Computed values

BeCdSe2 [#122]; r2SCAN+rVV10; density 5.28 g/cm³; energy above competing phases 22 meV/atom; cohesive energy 3.46 eV/atom
Ca2Ni3O8 [#12]; r2SCAN+U; density 4.44 g/cm³; energy above competing phases 29 meV/atom
calcite-type AlBO3 [R-3c]; r2SCAN; density 3.60 g/cm³; energy above competing phases 2 meV/atom; cohesive energy 6.62 eV/atom
Ho2Zn [#139]; vdW-DF3-opt2; density 8.98 g/cm³; energy above competing phases 26 meV/atom; states at Fermi level 1.45 per eV per atom
Th2Zn17-type Co17Y2; r2SCAN; density 8.20 g/cm³; energy above competing phases 0 meV/atom; cohesive energy 4.71 eV/atom; states at Fermi level 0.92 per eV per atom [expt.: Co17Y2 (Th2Ni17 type, P63/mmc): density = 8.003 g/cm³ (X-ray density)]
Ni4O8Sr [#166]; r2SCAN; density 4.52 g/cm³; energy above competing phases -12 meV/atom; cohesive energy 4.70 eV/atom
Co2NTa4 [#227]; r2SCAN; density 14.77 g/cm³; energy above competing phases -32 meV/atom; cohesive energy 7.13 eV/atom; states at Fermi level 0.49 per eV per atom
Fe5C2 [C2/c]; r2SCAN; density 7.66 g/cm³; energy above competing phases 173 meV/atom; cohesive energy 5.33 eV/atom; states at Fermi level 0.46 per eV per atom
Sc4Se3S [Pm-3m]; r2SCAN; density 4.72 g/cm³; energy above competing phases 67 meV/atom; cohesive energy 5.18 eV/atom; states at Fermi level 0.58 per eV per atom
zinc-blende aluminium antimonide; r2SCAN; density 4.20 g/cm³; energy above competing phases -279 meV/atom [expt.: density = 4.26 g/cm³ (300 K)]
MgO6Ti2Zn [#146]; r2SCAN; density 4.55 g/cm³; energy above competing phases 4 meV/atom; cohesive energy 5.91 eV/atom
Sn2Te3 [#166]; r2SCAN; density 6.28 g/cm³; energy above competing phases 2 meV/atom; cohesive energy 2.88 eV/atom; states at Fermi level 0.53 per eV per atom
P2Se2Te [#12]; r2SCAN+rVV10; density 4.68 g/cm³; energy above competing phases 110 meV/atom; cohesive energy 2.95 eV/atom
strontium hexagallate magnetoplumbite; r2SCAN+rVV10; density 6.20 g/cm³; energy above competing phases -14 meV/atom; cohesive energy 5.13 eV/atom
diindium trisulfide [#141]; r2SCAN; density 4.50 g/cm³; cohesive energy 3.50 eV/atom [expt.: density = 4.613 g/cm³ (β, single crystal), cohesive energy = 3.45 eV per atom (heats of formation)]
SrGeTeO6 [P312]; r2SCAN; density 5.24 g/cm³; energy above competing phases -58 meV/atom; cohesive energy 4.75 eV/atom
BaO6TeTi [#149]; r2SCAN; density 4.98 g/cm³; energy above competing phases -45 meV/atom; cohesive energy 5.35 eV/atom
Au3GaSr2 [#8], no spin; r2SCAN; density 9.53 g/cm³; cohesive energy 3.52 eV/atom; states at Fermi level 0.55 per eV per atom
Ir2SnY2 [#15]; r2SCAN; density 10.49 g/cm³; energy above competing phases -20 meV/atom; cohesive energy 6.05 eV/atom; states at Fermi level 0.70 per eV per atom
AlCo3Zr3 [#63]; r2SCAN; density 7.10 g/cm³; energy above competing phases 84 meV/atom; cohesive energy 5.30 eV/atom; states at Fermi level 0.67 per eV per atom
Ce4Ge5Si2 [#10]; r2SCAN; density 6.56 g/cm³; energy above competing phases 5 meV/atom; cohesive energy 4.81 eV/atom; states at Fermi level 0.50 per eV per atom
F6NiPd [#148]; r2SCAN+U; density 4.94 g/cm³; energy above competing phases -74 meV/atom
BiS3Sc [#62]; r2SCAN; density 4.90 g/cm³; energy above competing phases 8 meV/atom; cohesive energy 4.32 eV/atom
natisite-type GeNa2O5Ti; r2SCAN; density 3.61 g/cm³; energy above competing phases -12 meV/atom; cohesive energy 5.21 eV/atom [expt.: density = 3.56 g/cm³ (single crystal, X-ray density, X-ray diffraction)]